ZrHCp2Cl adsorbed on Al-terminated D023-ZrAl3(110) | rev-vdW-DF2 (remark: some starts fell apart, so it may be short-lived) | d_min(Zr–Al), adsorbate Zr to surface Al: 3.11 Å | d_min(Cl–Al), adsorbate Cl to surface Al: 2.42 Å | d_min(H–Al), adsorbate H to surface Al: 1.74 Å | largest Zr-C bond length inside the adsorbate: 2.53 Å | r_max(C–C), adsorbate-internal bonds: 1.43 Å | intra-adsorbate Zr–Cl bond length: 2.58 Å